Computed values

compound; symmetry; system; functional; remark; result
tetragonal scheelite BiVO4; I4_1/a, #88; -; HSE06; -; "calculated smallest direct band-gap energy Eg,dir 3.33 eV; calculated E_gap with SO coupling 3.06 eV"
TiAgIn; F-43m; (331) surface; r2SCAN; may be polar; E_surf 1.00 J/m²
Bi3Ni2TaO9; P2_1/c, #14; -; r2SCAN+U; -; "maximum local magnetic moment 1.69 μB; volume magnetization μ0M 0.00 T; energy advantage of parallel spin alignment over the best alternative arrangement -40.1 meV per magnetic atom"
CuGeAsTe; R3m, #160; -; the bands' velocities (r2SCAN, with PBEsol's spin-orbit correction); -; r2SCAN plasma frequency 2.40 eV